Computed values

Within DFT (r2SCAN), LaSeI in No. 166 is found to have a density of 4.86 g/cm^3, a decomposition energy ΔEd (compound minus competing phases) of 5 meV/atom and a cohesion energy of 4.66 eV per atom.

Within DFT (r2SCAN), Sr2SiS4 in No. 11 is found to have an E_f of -1.8 eV per atom.

Within r²SCAN+rVV10, PdTeI2 in P21/m is found to have a net magnetic moment μ of 0.0 μB per atom.

Within DFT (r2SCAN), calcium ferrite-type CaAl2O4 in Pnma is found to have a B0 of 205 GPa.

Within DFT (r2SCAN), ScIrSi2 in No. 62 is found to have a density of 7.28 g/cm^3, a cohesion energy of 5.97 eV per atom and a density of states at the Fermi level of 0.635 per eV per atom.

Within r²SCAN+rVV10, kusachiite (Bi2CuO4) is found to have a calculated band gap of 1.3 eV. When Bi2CuO4 (P4/ncc) is measured, the band gap is 1.75 eV.

hexagonal HoInO3 was studied in r²SCAN+rVV10, where its density equals 7.92 g/cm^3 and its decomposition energy ΔEd (compound minus competing phases) equals 10 meV/atom.

Within Meep, on r²SCAN with the gap of HSE06, ilmenite CoTiO3 is found to have a contrast of the reticle's dense line/space pattern of 99.9 % and a mask ΔBF between two pitches of 15.2 nm.